[r2SCAN+rVV10] pristine RuAl(110), surface Ru atom (bonded to 6 Al and 4 Ru, and to C of the adsorbate; 0.1 Å above the adsorbate-free surface's top heavy atom) beside intact adsorbed CO, θ = 1.00 nm⁻²: shortest Ru–Al bond length = 2.57 Å, longest Ru–Al bond length = 2.69 Å, Ru-Ru bond length (min) = 3.01 Å, Ru-Ru bond length (max) = 3.06 Å, interatomic distance of the Ru-C bond (substrate to adsorbate) = 1.87 Å